Calculated properties

HSE06 gives low-density amorphous InGaZnO4 (4.75 g/cm³) containing one interstitial O2 molecule (next to a void, where at charge 0 it settles as molecular O2 in the triplet state, both O atoms lacking bonds to metal cations) (remark: a learned potential made the glass; not checked against measurements, and a related check on crystals missed; one site in one model; includes a lasting rearrangement of the glass) a transition level ε(0/2−) measured down from the CBM of 0.19 eV and a transition level ε(1−/2−) measured down from the CBM of -0.26 eV.
DD-PBE0 gives a peroxide-type STH defect (q = +2) in a-InGaZnO (In/Ga/Zn = 1/1/2) (on atoms no more than a few Å from an O site at the VB top that originally had one Ga–O bond of 1.84 Å and Zn–O bonds of 1.91 and 1.97 Å) (remark: a learned potential made the glass; not checked against measurements, and a related check on crystals missed; one site in one model) a transition level ε(2+/0) measured down from the CBM of 2.16 eV and a transition level ε(2+/0) measured from the VBM of 1.22 eV.
HISS predicts that F on O's site in amorphous In-Ga oxide (In:Ga = 1:5) (mean over sites) (remark: a learned potential made the glass; not checked against measurements; some of its traps are shallow in r2SCAN, and may ionise in a larger cell) has a transition level ε(1+/1−) measured down from the CBM of -0.12 eV.
HSE06 gives amorphous indium zinc oxide (1:3 In:Zn) with one O replaced by N (O site originally coordinated by three Zn at 1.95, 1.98 and 2.01 Å and one In at 2.22 Å) (remark: a learned potential made the glass; not checked against measurements, and a related check on crystals missed; a single hole may be bound too weakly; one site in one model) a transition level ε(1+/0) measured down from the CBM of 0.95 eV, a transition level ε(0/1−) measured down from the CBM of 1.13 eV, a transition level ε(1+/0) measured from the VBM of 1.03 eV and a transition level ε(0/1−) measured from the VBM of 0.85 eV.
HSE06 predicts that V_O defect in amorphous In-Zn oxide, In/Zn = 1/1 (6-site average, 1 In + 3 Zn around O) (remark: a learned potential made the glass; not checked against measurements; the RPA puts such levels lower in energy; leaves out sites that trap nothing; some of its traps are shallow in r2SCAN, and may ionise in a larger cell) has a transition level ε(2+/0) measured down from the CBM of -0.52 eV, an E_C − ε(+2/0) after any downhill hop in each charge state of -0.74 eV and a +2/0 transition level below the conduction band, with both charges kept at one site of -0.29 eV.
DD-PBE0 gives N_O in amorphous In-Ga-Zn-O (In:Ga:Zn = 2:2:1) (O site originally coordinated by two Ga at 1.83 and 1.87 Å and one In at 2.19 Å) (remark: a learned potential made the glass; not checked against measurements, and a related check on crystals missed; one site in one model) a transition level ε(1+/1−) measured down from the CBM of 1.24 eV and a transition level ε(1+/1−) measured from the VBM of 2.33 eV.
HISS gives hydrogen interstitial (H_i) in a-In-Ga-Zn-O with In:Ga:Zn = 3:2:1 (sample #4, 174 atoms) (remark: a learned potential made the glass; not checked against measurements) a (+1/-1) transition level below the conduction band minimum (most stable site for each charge state, hydride only for charge -1) of -0.69 eV and a (+1/-1) charge transition level below the conduction band minimum, between the most stable site of each charge state of -0.44 eV.
HISS predicts that amorphous gallium zinc oxide (1:5 Ga:Zn) with one O replaced by N (at an O site with original Zn–O bond lengths of 1.89, 1.94, 1.96 and 2.19 Å) (remark: a learned potential made the glass; not checked against measurements, and a related check on crystals missed; one site in one model) has a transition level ε(1+/1−) measured down from the CBM of 1.30 eV and a transition level ε(1+/1−) measured from the VBM of 2.19 eV.
DD-PBE0 gives F on O's site in amorphous In-Zn oxide (In:Zn = 1:2) (at an O site originally bonded to In at 2.11 Å, In at 2.13 Å, In at 2.26 Å, In at 2.32 Å) (remark: a learned potential made the glass; not checked against measurements; one site in one model; the ion has left its site, so it's more like an interstitial near a neutral vacancy; includes a lasting rearrangement of the glass) a transition level ε(1+/1−) measured down from the CBM of -0.41 eV.
r²SCAN gives O at an interstitial site in amorphous In-Zn oxide (In:Zn = 5:1 at. ratio) (site forming a peroxide in charge state 0, one O bonded to Zn (1.95 Å) and In (2.36 Å), the other to Zn (2.12 Å) and In (2.15 Å)) (remark: a learned potential made the glass; not checked against measurements, and a related check on crystals missed; the RPA puts such levels lower in energy; one site in one model) a transition level ε(0/2−) measured down from the CBM of 0.26 eV.
DD-PBE0 predicts that N_O in amorphous In-Ga-Zn-O (In:Ga:Zn = 1:3:2) (O site originally coordinated by three Ga atoms at 1.87, 1.87 and 1.88 Å) (remark: a learned potential made the glass; not checked against measurements, and a related check on crystals missed; one site in one model) has a transition level ε(1+/1−) measured down from the CBM of 1.92 eV and a transition level ε(1+/1−) measured from the VBM of 2.16 eV.
HSE06 gives an interstitial O2 molecule in amorphous In-Zn oxide (In:Zn = 1:5) (mean over sites beside voids) (remark: a learned potential made the glass; not checked against measurements, and a related check on crystals missed; the sites that gave a value needn't be typical) a transition level ε(0/2−) measured down from the CBM of 0.74 eV and a transition level ε(0/1−) measured down from the CBM of 1.07 eV.